First-principles data

bare W(110), reaction Hf(MeCp)2Me2 → C14H19Hf* + H* (by C-H scission; Hf(MeCp)2Me2 = dimethylbis(methylcyclopentadienyl)hafnium) at a full inhibitor layer of acetic acid (bound by AcOH → C2H3O2* + ½ H2; 7.4 per nm²), less one molecule per cell,, 1.48 nm² cell, gas at 10 Pa
functional: transition-state theory on r²SCAN+rVV10
remark: not checked against measurements; a product has no bond to the surface, and might desorb; assumes that the H is carried off; its electronic state is in doubt; with estimated vibrations
log10 of the site-normalized net reaction rate in s⁻¹ at 150 °C, with competing channels neglected: -25.4
log10 of the site-normalized net reaction rate in s⁻¹ at 250 °C, with competing channels neglected: -21.2
log10 of the site-normalized net reaction rate in s⁻¹ at 350 °C, with competing channels neglected: -18.3

clean (0001) facet of Ru, trihydrido(trimethylamine)aluminium adsorbed on a full inhibitor layer of (dimethylamino)trimethylsilane (bound by SiMe3(NMe2) → SiC5H14N* + ½ H2; 1.9 per nm²), less one molecule per cell,, 1.57 nm² supercell
functional: transition-state theory on optB88-vdW//r²SCAN+rVV10
remark: not checked against measurements; with estimated vibrations
Arrhenius E_des for intact molecular desorption at 250 °C: 3.39 eV
lg(k_des/s⁻¹), molecular desorption, T = 150 °C: -23.5
lg(k_des/s⁻¹), molecular desorption, T = 250 °C: -15.8
lg(k_des/s⁻¹), molecular desorption, T = 350 °C: -10.5

wurtzite-type CoO(0001) surface with a bridging OH coverage of 5.7 nm⁻² (model of the native oxide of Co), reaction Mo(C6H6)2 → Mo(C6H6)* + C6H6, 1.40 nm² supercell
functional: rev-vdW-DF2//r²SCAN+rVV10
remark: not checked against measurements; this method nearly closes the oxide's gap
product desorption energy: -0.09 eV

non-crystalline SiO2 with 4.1 surface OH groups per square nanometer, reaction C7H5O2* + H* → PhCOOH at a full inhibitor layer of benzoic acid (bound by PhCOOH + OH* → C7H5O2* + H2O; 3.4 per nm²), 1.45 nm² supercell
functional: transition-state theory on optB88-vdW//r²SCAN+rVV10
remark: r2SCAN+rVV10 missed its lab check on layers' densities and losses; an unconfirmed saddle; one patch of a glass that a learned potential made; the slab has a lower form; with estimated vibrations
kB T² d ln k_fwd/dT at 250 °C: 0.79 eV
common logarithm of the forward-reaction rate coefficient in s⁻¹ at 250 °C: 5.9
log10 of the reverse rate constant in s⁻¹ at 250 °C: 11.6